First-principles data

Within r²SCAN, cubic PdIn [Pm3̄m] is found to have a volume-normalised absorption cross-section of a small spherical particle in water over 400–700 nm of 29 μm²/μm³ and a volume-normalised absorption cross-section of a small spherical particle in water over 700–1350 nm of 3.7 μm²/μm³.
Within r²SCAN, tetragonal Ba₂Ag₃GaGe₄ [P4̄m2] is found to have a volume-normalised absorption cross-section of a small spherical particle in water over 400–700 nm of 19 μm²/μm³ and a volume-normalised absorption cross-section of a small spherical particle in water over 700–1350 nm of 7.8 μm²/μm³.
Within r²SCAN, orthorhombic Nb₁₂IrAu₃ [Pmmm] is found to have a volume-normalised absorption cross-section of a small spherical particle in water over 400–700 nm of 10 μm²/μm³ and a volume-normalised absorption cross-section of a small spherical particle in water over 700–1350 nm of 3.1 μm²/μm³.
Within r²SCAN, orthorhombic LaNi₆Al₆ [Immm] is found to have a volume-normalised absorption cross-section of a small spherical particle in water over 400–700 nm of 17 μm²/μm³ and a volume-normalised absorption cross-section of a small spherical particle in water over 700–1350 nm of 4.5 μm²/μm³.
orthorhombic ScNi [Pnma] was studied in r²SCAN, where its volume-normalised absorption cross-section of a small spherical particle in water over 400–700 nm equals 17 μm²/μm³ and its volume-normalised absorption cross-section of a small spherical particle in water over 700–1350 nm equals 5.4 μm²/μm³.
tetragonal ZrVAl [P4mm] was studied in r²SCAN, where its volume-normalised absorption cross-section of a small spherical particle in water over 400–700 nm equals 12 μm²/μm³ and its volume-normalised absorption cross-section of a small spherical particle in water over 700–1350 nm equals 4.3 μm²/μm³.
cubic CaScAgIn [F4̄3m] was studied in r²SCAN, where its volume-normalised absorption cross-section of a small spherical particle in water over 400–700 nm equals 22 μm²/μm³ and its volume-normalised absorption cross-section of a small spherical particle in water over 700–1350 nm equals 10 μm²/μm³.
hexagonal Hf₆AuAl₂ [P6̄2m] was studied in r²SCAN, where its volume-normalised absorption cross-section of a small spherical particle in water over 400–700 nm equals 13 μm²/μm³ and its volume-normalised absorption cross-section of a small spherical particle in water over 700–1350 nm equals 5.4 μm²/μm³.
Within r²SCAN, orthorhombic Y₂IrCuGa₄ [Amm2] is found to have a volume-normalised absorption cross-section of a small spherical particle in water over 400–700 nm of 15 μm²/μm³ and a volume-normalised absorption cross-section of a small spherical particle in water over 700–1350 nm of 5.3 μm²/μm³.
Zr3As2P [Immm] was studied in r²SCAN, where its volume-normalised absorption cross-section of a small spherical particle in water over 400–700 nm equals 17 μm²/μm³ and its volume-normalised absorption cross-section of a small spherical particle in water over 700–1350 nm equals 8.5 μm²/μm³.
tetragonal Ba₂Pt₄GeAs₃ [P4̄m2] was studied in r²SCAN, where its volume-normalised absorption cross-section of a small spherical particle in water over 400–700 nm equals 23 μm²/μm³ and its volume-normalised absorption cross-section of a small spherical particle in water over 700–1350 nm equals 8.0 μm²/μm³.
Within r²SCAN, rhombohedral Mg₃Rh₄Sb [R3̄m] is found to have a volume-normalised absorption cross-section of a small spherical particle in water over 400–700 nm of 19 μm²/μm³ and a volume-normalised absorption cross-section of a small spherical particle in water over 700–1350 nm of 5.2 μm²/μm³.